crystal, symmetry, case, functional, remark, result
In₂MnV, "F4̄3m, cubic", -, DFT-r2SCAN, -, computed band gap 0.0 eV
Au₃SbSe₄, "I4̄2m, tetragonal", -, DFT-PBEsol, without LO-TO splitting, highest zone-center phonon 178 cm⁻¹
B₆NbW₂, "R3̄m, rhombohedral", -, DFT (LDA), -, density of states within about 0.4 eV of the Fermi level 0.355 states/eV per atom
AgGa₂Ti, "P4/mmm, tetragonal", -, MACE-MPA-0 (machine-learned potential), -, formation energy -0.3 eV per atom
AlAs₃GaIn₂P, "Cm, monoclinic", -, DFT-PBEsol, -, lowest optical phonon at the zone centre (negative if imaginary) 48.52 cm⁻¹
AuBa₂P, "Fm3̄m, cubic", -, MACE-MPA-0 (machine-learned potential), -, bulk modulus 30 GPa
Li2TiF6, P-31m, -, WC, -, hole mass (harmonic mean over directions) 2.484 m_e
chalcopyrite AgGaTe₂, -, biaxially strained by +3% in the (110) plane, DFT-r2SCAN, without LO-TO splitting, highest zone-center phonon 193 cm⁻¹